Calculated properties

La3Pd4In2 (No. 12) was studied in r²SCAN, where its mean Bader charge on lanthanum atoms equals 1.44 e, its mean Bader charge on palladium atoms equals -1.02 e and its mean Bader charge on indium atoms equals -0.11 e.

Within r²SCAN, Y5PS4 (No. 87) is found to have a reflectance dip wavelength of 460 nm and a reflectivity at the dip of 5 %.

Within r²SCAN, BaGeV2O8 (No. 147) is found to have a magnitude of e²qQ/h at the Ge site of 4.67 MHz, a max. NQR freq. (Ge) of 0.778 MHz, a principal component of the electric field gradient at the vanadium site of 1.08 ×10²¹ V/m², an EFG asymmetry parameter η at the V site of 0.00, a magnitude of e²qQ/h at the V site of 1.35 MHz and a max. NQR freq. (V) of 0.290 MHz.

Mg8Cu2Au (No. 12) was studied in r²SCAN, where its plasma energy equals 6.40 eV, its root-mean-square Fermi velocity equals 9.64 ×10⁵ m/s, its λ × ρ_0 equals 12.2 ×10⁻¹⁶ Ω m², its lowest plasma frequency ω_p equals 5.73 eV, its ω_p,max equals 6.77 eV and its product of bulk resistivity and mean free path (ρ_0λ) along the optimal axis equals 11.2 ×10⁻¹⁶ Ω m².

Within r²SCAN, AgZn4 (Immm) is found to have an E_form of 0.00 eV per atom.

Within r2SCAN+U, KBaTiF6 (No. 15) is found to have a first-neighbor distance r(Ti–F) of 1.97 Å, a first-neighbor distance r(K–F) of 2.57 Å and a first-neighbor distance r(Ba–F) of 2.61 Å.

Mn3O2F6 (No. 7) was studied in HSE, where its largest unsigned sphere-projected magnetic moment among manganese sites equals 3.39 Bohr magnetons.

Within r2SCAN shifted to the HSE06 gap, strontium zincate (No. 152) is found to have a n_∞ of 1.84, a high-frequency relative permittivity of 3.40, a RI at 589 nm of 1.88, a long-wavelength refractive-index anisotropy of 0.003, a Δn(589 nm) of 0.004 and a constringence of 28.

Within r²SCAN, Ca4Mg4Fe3H22 (No. 215) is found to have a shear modulus μ of 47.8 GPa, a Young's modulus of 116 GPa, a Poisson's coefficient ν of 0.21, a D_calc of 2.54 g/cc, a bulk modulus under hydrostatic loading of 65.9 GPa and a universal anisotropy index A^U of 0.01.

C21H16NOP (No. 2) was studied in r2SCAN+rVV10, where its E_form equals -0.04 eV per atom.

Rb2Ni(SeO4)2·6H2O (No. 14) was studied in r2SCAN+U, where its mean Bader charge on rubidium atoms equals 0.90 e, its mean Bader charge on nickel atoms equals 1.42 e, its mean Bader charge on hydrogen atoms equals 0.64 e, its mean Bader charge on selenium atoms equals 2.95 e and its mean Bader charge on oxygen atoms equals -1.20 e.

Within r²SCAN, Y3ScPd4 (No. 47) is found to have a density of states at the Fermi level of 0.59 per eV per atom.

ZnScGaO4 (No. 74) was studied in r2SCAN shifted to the HSE06 gap, where its n_∞ equals 1.93, its high-frequency relative permittivity equals 3.74, its RI at 589 nm equals 1.97, its long-wavelength refractive-index anisotropy equals 0.027, its Δn(589 nm) equals 0.029 and its constringence equals 39.

Within r²SCAN, LaPdPt2Ga2 (P-3m1) is found to have a D(E_F) with spin-orbit interaction of 0.33 per eV per atom.

Within r²SCAN, HfZr5Si4 (No. 83) is found to have an E_form of -0.92 eV per atom.

PdTe2Se4I2 (No. 2) was studied in r2SCAN+rVV10, where its principal component of the electric field gradient at the tellurium site equals -60.3 ×10²¹ V/m², its EFG asymmetry parameter η at the Te site equals 0.33, its principal component of the electric field gradient at the iodine site equals 50.3 ×10²¹ V/m², its EFG asymmetry parameter η at the I site equals 0.08, its magnitude of e²qQ/h at the I site equals 837 MHz and its max. NQR freq. (I) equals 251 MHz.